First-principles data

| crystal | space group | case | method | remark | result |
|---|---|---|---|---|---|
| Hf$_{7}$ZrC$_{3}$N$_{5}$ | P3m1 | - | r2SCAN+rVV10 | - | density of states within about 0.4 eV of the Fermi level 0.250 states/eV per atom |
| rhombohedral RuLaBa2O6 | R-3, no. 148 | fluorine-for-oxygen substitution, 1 in 18 | DFT-PBEsol | not the ground state | calculated widest gap near the Fermi level 1.078 eV; calculated gap between filled and empty levels 0.000 eV |
| NbSe$_{2}$ | Cm | As$_{\mathrm{Se}}$ defect (site 2 of 2), 1 in every 24 substituted | BEEF-vdW | doubtful: the cells may differ in a second way, such as a distortion that only some of them made, so their differences needn't come from the stated change | density of states within about 0.4 eV of the Fermi level 0.680 states/eV per atom |
| Rb$_{2}$AuBi | Cmcm | - | DFT-PBEsol | - | bulk modulus 15 GPa |
| Li$_{9}$SiGe$_{2}$ | Immm | - | DFT-r2SCAN | - | formation energy -0.32 eV per atom |
| AlGaS$_{3}$ | Cc | - | vdW-DF-cx | doubtful: it includes the strain energy of another functional's geometry | energy of mixing from Ga2S3 and Al2S3 in the I41md structure 2.772 meV/atom |
| Y2Ni4SnGe3 | P-4m2 | neutral Ge-on-Ni antisite (site 2 of 3), 30-atom cell, from the pure elements | DFT-r2SCAN | doubtful | formation energy 1.01 eV |
| Rb$_{3}$PtH$_{5}$ | P4/mbm | V$_{\mathrm{Rb}}^{0}$ defect (8-fold site), 36-site supercell | LC-ωPBE | - | calculated widest gap near the Fermi level 4.693 eV; calculated gap between filled and empty levels 2.986 eV; net spin moment of the cell 1 μB; largest spin moment on one atom 0.457 μB |
| LuAgTe$_{2}$ | P$\bar{4}$2$_{1}$m | (100) surface, slab thickness = 6.9 Å | WC | - | calculated smallest direct gap 1.568 eV |
| Ca2MnI6 | - | Co substituting for Mn in a sheet, 1 in 4 | r2SCAN+rVV10 | - | electron affinity 4.99 eV |
| Ru$_{2}$CoNi$_{2}$Al$_{5}$ | P4/mmm | (110) surface, slab thickness = 8.3 Å | DFT-r2SCAN | - | magnetic moment 0.04 μB per atom |
| AuAg4Al | Cmmm | (100) surface, 7.8 Å film | mBEEF | - | work function 4.44 eV |
| Ti$_{3}$MoC$_{3}$N | R3m | (11$\bar{2}$0) surface, slab thickness = 4.5 Å | DFT (LDA) | doubtful: it includes the strain energy of another functional's geometry | surface energy 3.75 J/m² |
| TaMo$_{2}$ | Fd$\bar{3}$m | - | DFT-r2SCAN | - | density of states within about 0.4 eV of the Fermi level 0.899 states/eV per atom |
| YCu$_{4}$Al$_{2}$ | I4/mmm | Ni$_{\mathrm{Cu}}$ defect, 1 in every 16 substituted | optB88-vdW | doubtful: it includes the strain energy of another functional's geometry | substitution energy -0.37 eV |
| Ta$_{3}$TiCu$_{3}$ | P$\bar{6}$m2 | - | DFT-r2SCAN | - | density of states within about 0.4 eV of the Fermi level 0.878 states/eV per atom; shear modulus (Hill average) 85.01 GPa; Young's modulus (Hill average) 220.9 GPa; energy of mixing from Ta4Cu3 and Ti4Cu3 in the P6/mmm structure 6.274 meV/atom; Poisson's ratio (Hill average) 0.299; longitudinal speed of sound in a polycrystal 4.906 km/s |
| SiN$_{2}$ | Pa$\bar{3}$ | Cd$_{\mathrm{Si}}$ defect, 1 in every 16 substituted | DFT-HSE06 | - | calculated widest gap near the Fermi level 4.699 eV; calculated gap between filled and empty levels 1.028 eV; net spin moment of the cell 2 μB; largest spin moment on one atom 0.258 μB |
| La2Pd | R-3m | - | DFT-r2SCAN | - | density of states within about 0.4 eV of the Fermi level 1.048 states/eV per atom |
| Ta3VIr2Co4 | Amm2 | - | DFT-PBEsol | - | density of states within about 0.4 eV of the Fermi level 0.881 states/eV per atom; energy of mixing from Ta2IrCo2 and V2IrCo2 in the P4/mbm structure 15.33 meV/atom |
| ScNiPt$_{3}$Au | R3m | - | DFT (LDA) | doubtful: it includes the strain energy of another functional's geometry | formation energy -0.57 eV per atom |
| Fe5Pt2PdNi2 | P4/mmm | (110) surface, 7.4 Å film | DFT-r2SCAN | - | magnetic moment 1.80 μB per atom |
| PtPdZn4 | C2/m | (100) surface, 12.2 Å film | DFT-HSE06 | - | calculated band gap 0.00 eV |
| La$_{4}$Te$_{7}$ | Cmm2 | - | DFT-r2SCAN | - | lattice constant a 8.982 Å; lattice constant b 8.982 Å; lattice constant c 9.278 Å |
| Mg$_{2}$RhAl$_{4}$Ge$_{2}$ | C2/m | Zn$_{\mathrm{Al}}$ defect, 1 in every 16 substituted | BLYP | doubtful: it includes the strain energy of another functional's geometry | substitution energy 0.25 eV |
| V$_{10}$Mn | C2/m | (100) surface, slab thickness = 13.7 Å | DFT-HSE06 | - | density of states within about 0.2 eV of the Fermi level 0.918 states/eV per atom |
| K$_{2}$PtSb$_{2}$ | Cmcm | (100) surface, slab thickness = 6.9 Å | r2SCAN+rVV10 | - | surface energy 0.24 J/m² |
| Mg$_{3}$BN$_{3}$ | P4/mmm | Sb$_{\mathrm{B}}$ defect, 1 in every 8 substituted | DFT (LDA) | doubtful: it includes the strain energy of another functional's geometry | substitution energy 5.85 eV |
| ordered TaMoSe$_{3.5}$Te$_{0.5}$ | Pm | - | HSE12s | - | density of states within about 0.4 eV of the Fermi level 0.431 states/eV per atom |
| Ta$_{2}$PdS$_{6}$ | C2/m | Br$_{\mathrm{S}}$ defect (site 2 of 3), 1 in every 18 substituted | r2SCAN+D3(BJ) | - | substitution energy 0.39 eV |
| Y$_{5}$S$_{7}$ | C2/m | V$_{\mathrm{S}}^{0}$ defect (site 4 of 4), 36-site supercell | DFT-r2SCAN | - | mean outward shift of the defect site's first shell of neighbours 0.057 Å; largest shift of a host atom 0.093 Å |
| Sc4TaP5 | Immm | - | MACE-MPA-0 (machine-learned potential) | - | elastic Debye temperature 525.2 K |
| AuCuIn2Sn4 | P3m1 | - | DFT-r2SCAN | - | density of states within about 0.4 eV of the Fermi level 0.450 states/eV per atom |